DFT results

Ni2CuTeS5 (Cm) by SG4 (remark: doubtful: it includes the strain energy of another functional's geometry) => energy of mixing from Ni2CuTe6 and Ni2CuS6 in the C2/m structure 44.71 meV/atom
Ni2CuTe4S2 (Cm, no. 8) by MACE-MPA-0 (machine-learned potential) (remark: doubtful: it includes the strain energy of another functional's geometry) => energy of mixing from Ni2CuTe6 and Ni2CuS6 in the C2/m structure 21.62 meV/atom